- a-Si3N4 surface at coverages of 4.3 nm⁻² for NH2 and 4.3 nm⁻² for NH, etch step (*N)SiF3 + HF(g) → *NH + SiF4(g) (HF breaking the last Si-N back bond, with a neighbouring group of the surface as the proton's relay; once the site has reacted with 2 HF), at the Si that starts bonded to F at 1.58, F at 1.58, F at 1.58 and N at 1.67 Å, whose 1.67 Å bond breaks, 1.16 nm² cell: HSE06-D3(BJ)//r2SCAN+rVV10 (remark: one patch of a glass that a learned potential made; one site of one small amorphous model; the surface is metastable, as it has a lower form) calculated gap of the thin slab with its surface states (before the step) 4.66 eV, highest occupied level of the slab (before the step, relative to vacuum) -5.77 eV, lowest unoccupied level of the slab (before the step, relative to vacuum) -1.10 eV
- H-terminated Ge(111) (one H per surface Ge atom), etch step (*Ge)SiF3 → *GeF + SiF2(g) (SiF2 leaving), 1.25 nm² cell: r2SCAN+rVV10 (remark: its k-points omit Γ, so the gap may be too wide) calculated gap of the thin slab with its surface states (before the step) 1.49 eV, calculated gap of the thin slab with its surface states (after the step, with any gaseous product gone) 1.48 eV
- α-cristobalite SiO2(101) with 4.9 single silanols per nm², reaction Zn-O-H* + Sn(NMe2)4 → Zn-O-Sn(NMe2)3* + HNMe2 (next cycle's ligand exchange; following O-H* + ZnMe2 → O-ZnMe* + CH4 and then O-ZnMe* + H2O → O-Zn(OH)* + CH4; the grafted Zn is bonded to one O and one OH of the surface), 1.63 nm² cell: r2SCAN+rVV10 calculated gap of the thin slab with its surface states (before the step) 5.60 eV, calculated gap of the thin slab with its surface states (at the transition state) 3.50 eV, calculated gap of the thin slab with its surface states (after the step, with any gaseous product gone) 3.50 eV
- amorphous Si2N2O surface with 1.7 NH2/nm², 3.4 OH/nm² and 3.4 NH/nm², etch step (*NH)(*O)Si(OH)2 + H2O(g) → (*O)Si(OH)3 + *NH2 (H2O breaking the Si-N back bond, with a neighbouring group of the surface as the proton's relay; once the site has reacted with 1 H2O), at the Si that starts bonded to O at 1.62, O at 1.63, O at 1.66 and N at 1.71 Å, whose 1.71 Å bond breaks, 1.18 nm² cell: HSE06-D3(BJ)//r2SCAN+rVV10 (remark: its edge-sharing tetrahedra may be unusually reactive; one patch of a glass that a learned potential made; one site of one small amorphous model; the surface is metastable, as it has a lower form) calculated gap of the thin slab with its surface states (with the products adsorbed) 4.94 eV
- H-saturated Si(100)-2×1 (two H per dimer, one on each Si), reaction Si-H* + Zr(NEtMe)4 → Si-Zr(NEtMe)3* + HNEtMe (ligand exchange on a hydrogen-ended surface), 1.18 nm² cell: HSE06-D3(BJ)//r2SCAN+rVV10 (remark: its k-points omit Γ, so the gap may be too wide) calculated gap of the thin slab with its surface states (before the step) 2.12 eV, highest occupied level of the slab (before the step, relative to vacuum) -5.50 eV, lowest unoccupied level of the slab (before the step, relative to vacuum) -3.38 eV, calculated gap of the thin slab with its surface states (after the step, with any gaseous product gone) 2.11 eV, highest occupied level of the slab (after the step, with any gaseous product gone, relative to vacuum) -4.61 eV, lowest unoccupied level of the slab (after the step, with any gaseous product gone, relative to vacuum) -2.50 eV